Computed values

Q: What does GGA-PBEsol give for tungsten diffusion in the Cu lattice (remark: the same calculation in r2SCAN missed its lab check)?
A: The substitutional tungsten energy relative to the most stable tungsten state there is 0.00 eV and the excess energy of the W_Cu–V_Cu defect complex over the most favorable W state there is 1.21 eV.